DFT results

1. amorphous GaZnO_x (Ga/Zn = 1/5), Zn atom (bonded to 5 O at 1.93 to 2.27 Å), defect-free, melt-quenched sample 6: LAK on r2SCAN geometries (remark: such values missed their lab check; a learned potential made the glass) ⁶⁷Zn C_Q -25.4 MHz
2. F_O defect in a-In-Ga-Zn-O with a cation ratio of In:Ga:Zn = 5:1:6, in place of an O atom that had two Zn neighbors at 1.90 and 1.93 Å and one In neighbor at 2.09 Å: hybrid DFT (HSE06) (remark: a learned potential made the glass; not checked against measurements; one site in one model; includes a lasting rearrangement of the glass) Fermi level, counted upwards from the conduction band minimum, at which the ion takes two electrons and parts into a neutral O vacancy and a distant ion (charge +1) 0.82 eV
3. Re (space group P63/mmc), cleavage on the (11-20) plane, cut between atomic planes 1.38 Å apart: DFT (r2SCAN) (remark: not checked against measurements; in r2SCAN the structure is unstable, or nearly so, even before it's strained) relaxed work of separation W_sep in the 1×1 surface cell (both surfaces combined) 6.62 J m⁻², unrelaxed cleavage energy (total for both faces) 7.76 J m⁻², peak tensile stress in unrelaxed cleavage 45.0 GPa, opening displacement at peak traction 0.6 Å, unrelaxed work of separation per bond broken 0.86 eV
4. InF3(01-12) surface, reaction In* + 3 F* + Htfac(g) → In vacancy + InF2(tfac)(g) + HF(g) (tfac = trifluoroacetylacetonate) at a top In atom (originally bonded to 6 F), 1.17 nm² surface cell: r2SCAN+rVV10 (remark: this method missed its lab check on which materials etch) total reaction energy per atom removed 4.24 eV
5. Cl-covered Si(100)-p(2×1) with all dimers doubly occupied (one Cl per dimer Si), C atom (in CH3Zn; bonded to 3 H and Zn) of reacted ZnMe2 (split into CH3ClZn (with Cl from the slab, with no bond to the surface) and CH3 (on Si)), surface coverage 0.85 nm⁻²: r2SCAN on r2SCAN+rVV10 geometries (remark: other products may be lower) initial-state Bader charge of C (no core hole) -0.29 e, q_Bader(C) with the core hole (hole charge included) -1.20 e, core-hole-induced increase in the adsorbate's Bader electron count (overestimates CT) 0.23
6. Sn at the coincidence interface of Ru(0001) with Si-terminated 3C-SiC(111), substituting on the most open Ru site, one solute atom per 0.76 nm², matched at 4:3 surface cells, rotated by 30°, SiC strained by 1.4% and 1.4%: DFT (r2SCAN) (remark: not checked against measurements; an idealized interface, with no sites tried inside the SiC) dopant or impurity segregation energy, bulk Ru substitutional site as zero (negative if trapped) -0.81 eV
7. pair of Pt(111) electrodes separated by amorphous Al2O3, O atom (bonded to 3 Al at 1.83 to 1.91 Å; 4.1 Å into the amorphous Al2O3 from the electrode's outer plane) in a stack: LAK ΔSCF on r2SCAN geometries (remark: atoms' shifts narrowly missed their lab check; one small model of the interface; the oxide's binding energies are probably too high) O 1s core-electron binding energy (CEBE) from the Fermi level, with one-line calibration to experiment 529.91 eV
8. 2H-aluminium nitride, beryllium–vacancy defect pair (BeAl–VN), charge -1, spin 1/2, about Cs symmetry, nucleus: N with 4 Al at 1.88 to 1.90 Å, 1.9 Å from the atom with the most spin: r2SCAN on HSE06 geometries (remark: in a test radical the isotropic part was over 25% off the all-electron value) ¹⁴N isotropic hyperfine coupling constant 18.8 MHz, ¹⁴N dipolar HFCC A_dip (A∥ = A_iso + 2A_dip) 1.56 MHz
9. Er-doped monoclinic HfO2 (P21/c) with Er on 6.25% of cation sites and charge-compensating vacancies on 1.56% of O sites, polar-phase (111) in-plane lattice, ε_∥ = -2%, this phase in its lowest-energy epitaxial orientation, single quasirandom Hf30Er2O63 supercell: DFT (PBEsol) (remark: not checked against measurements; the monoclinic phase is strongly distorted) energy relative to the polar orthorhombic Pca2_1 film -2.3 meV per formula unit
10. amorphous InGaZnO4 surface model (OH coverage = 6.9 nm⁻²), band of the O-H stretch of hydrogen-bonded OH bonded to Ga and In (one mode per cell) at the reacting site before the step O-H* + O-AlMe2* → (O)2AlMe* + CH4 (earlier: AlMe3 monomer binds at O-H and loses Me as CH4), cell area 1.2 nm²: r2SCAN+rVV10 (remark: such values missed their lab check in r2SCAN+rVV10; one small patch, and a learned potential made the glass; noisy force constants) harmonic vibrational wavenumber ν̃ 3444 cm^-1, harmonic wavenumber after deuteration (H → D) 2512 cm^-1
11. surface formed by adsorbing HBr on bare GaN(10-10) at an areal density of 9.1 nm⁻², 0.99 nm² surface cell: r2SCAN+rVV10 (remark: a rebuilt layer, which a real surface needn't reach) mean net atomic charge (Bader) of added Br with 1 Ga neighbours -0.52 e, d(Br-Ga), mean for added Br bonded to 1 Ga 2.295 Å
12. bixbyite diindium trioxide, substitutional iridium impurity at the indium site (IrIn), 6-coordinate In site, mean In–O bond length 2.18 Å, spin-only moments 1 μB (charge +1) and 0 μB (charge 0): DD-r2SCAN generalized coordinate change ΔQ, charge states +1/0 1.38 amu^½ Å, largest single-atom relaxation between charge states +1 and 0 0.10 Å
13. bilayer of H-WSeTe (Se-W-Te from the bottom) midway between AbA BaB and AbA CbC stacking, site order: bottom to top, uppercase = anion: HSE06-D3(BJ) on r2SCAN+rVV10 geometries (remark: not checked against measurements) electrostatic potential offset between vacuum plateaus (top minus bottom) 1443.9 mV
14. the sixth transition state in the aqueous cleavage of the Si-N bond of Si(NH2)2(OH)-NHSiH3 (a cluster model of silicon nitride) by HF with acetic acid, 3 further explicit waters, etchant at 1 mol/L, its parts already together, associative path; at this point: Si-N breaks: B3LYP-D4/C-PCM Si-N bond distance (bond to the leaving group) 2.683 Å, absolute value of the imaginary frequency 87 cm^-1
15. hydroxylated m-HfO2(-111) slab carrying 2.3 terminal OH and 2.3 bridging OH groups per square nanometre, reaction O-H* + SiH3Cl → O-SiH3* + HCl (first ligand exchange), 1.31 nm² supercell: r2SCAN+rVV10 (remark: other bonds change too) calculated thin-slab band gap including surface states after the reaction and removal of any gaseous product 4.71 eV
16. zinc telluride (space group F-43m), substitutional calcium impurity at the zinc site (CaZn), Δμ_i = 0 for all elements, relative to the elemental phases: rev-vdW-DF2 with HSE06 band edges (remark: not checked against measurements) ΔH_f (E_F = E_VBM + E_g/2) -1.07 eV, thermodynamically stable charge state at E_F = E_VBM + E_g/2 0.00 e
17. amorphous Ga2O3, O atom (neighbours Ga at 1.83 Å (which has 4 O), Ga at 1.86 Å (4 O), Ga at 1.96 Å (6 O); 3.93 Å from the defect) at an O vacancy with one H 2.4 Å away (charge -1; as H on metal; the missing O was bonded to 4 Ga; the metals nearest to the vacant site are Ga at 1.2 Å, Ga at 1.5 Å, Ga at 3.2 Å, Ga at 3.4 Å and Ga at 3.4 Å): HSE06 ΔSCF on r2SCAN geometries (remark: not checked against measurements; a learned potential made the glass; metals trap two of the electrons; without the cell's charged background, about 0.2 eV higher per unit of positive charge) ΔE_B(O 1s) with respect to the pristine-film O average -0.57 eV
18. amorphous InZnO_x (In/Zn = 1/2), O atom (bonded to 2 In and 2 Zn; to 2 In and 3 Zn without the defect; 3.44 Å from the defect) at an O vacancy holding two H (charge +2; as one H on metal and a hydroxyl; the missing O was bonded to 2 In and 2 Zn; nearest metals In at 2.1 Å, Zn at 2.1 Å, Zn at 2.4 Å, In at 2.8 Å and Zn at 3.0 Å): HSE06 on r2SCAN geometries (remark: such values missed their lab check; a learned potential made the glass) ¹⁷O QCC (C_Q) 1.53 MHz
19. molybdenum (space group Im-3m), cleavage along a (100) plane doped with Zr at Mo sites, Zr coverage 2.52 atoms nm⁻² or 1 per 4 primitive 1×1 cells, no net cell charge, cleavage through a 1.58 Å interlayer gap: r2SCAN+rVV10 on r2SCAN geometries (remark: the same calculation in r2SCAN missed its lab check; r2SCAN probably overstates the clean faces' magnetism) change in relaxed work of separation per Zr atom (bulk-to-surface segregation energy, negative if embrittling) -1.19 eV, relative change in relaxed work of separation with respect to the pure crystal -6.4 %
20. In at an Al site of the [001] Σ5 (310) symmetric tilt grain boundary in θ-CuAl2, Al substitutional site, 2.2 Å off the boundary plane, 1 solute/0.91 nm²: DFT (r2SCAN) (remark: not checked against measurements) impurity segregation energy with respect to a substitutional lattice site in bulk CuAl2 (negative if bound) -0.07 eV
21. quartz-type germanium(IV) oxide, aluminum–nitrogen defect pair (AlGe–NO), lowest-energy configuration for each charge state: hybrid DFT (HSE06) (remark: the supercell may bias an open shell's anisotropy; not checked against measurements) lowest principal value of the force dipole tensor at defect charge q = 0 (positive when it dilates the crystal) 0.5 eV, intermediate eigenvalue of the elastic dipole tensor in charge state 0 (positive for lattice expansion) 2.1 eV, maximum eigenvalue of the elastic dipole tensor P_ij for q = 0 (positive = expansive) 4.4 eV
22. GaN (P63mc) with Cl on 6.25% of the N sites (2.7×10²¹ cm⁻³), periodic array of neutral dopants, at the undoped r2SCAN lattice, no spin-orbit coupling: DFT (r2SCAN) (remark: not checked against measurements; the structure may be peculiar to so small a cell; its carriers are neither clearly free nor bound; the conduction band edge is ill-defined) shift of the lowest split CBM level upon doping -0.910 eV, unfolded spectral weight of the lowest component of the split conduction band minimum 43 %, energy of the second-lowest split conduction-band-edge level in the doped crystal relative to the undoped edge 0.518 eV, spectral weight of the second-lowest CBM-derived level 52 %
23. hydroxylated α-Al2O3(0001) with 15.3 bridging OH per nm², reaction O-H* + (O)2Zr(C5H5)(NMe2)* → (O)3Zr(C5H5)* + HNMe2 (later ligand exchange; following O-H* + ZrCp(NMe2)3 → O-Zr(C5H5)(NMe2)2* + HNMe2 and then O-H* + O-Zr(C5H5)(NMe2)2* → (O)2Zr(C5H5)(NMe2)* + HNMe2; the grafted Zr is bonded to three O of the surface), 1.37 nm² supercell: transition-state theory on rev-vdW-DF2//r2SCAN+rVV10 (remark: r2SCAN+rVV10 missed its lab check on barriers; a higher saddle may lie on the way; the products lie above the transition state; the proton has already passed before the step; the saddle may be that of another motion; the starting fragment isn't quite the equation's) log₁₀ k at 100 °C (barrier crossing, k in s⁻¹) 4.1, log₁₀ k at 200 °C (barrier crossing, k in s⁻¹) 6.2, log₁₀ k at 300 °C (barrier crossing, k in s⁻¹) 7.6, log₁₀ k at 400 °C (barrier crossing, k in s⁻¹) 8.5
24. H diffusion in bulk hcp Ti: DFT (r2SCAN) (remark: this method missed its lab check) Q = E_f + E_m (E_f = 0 if no defect must form) 0.55 eV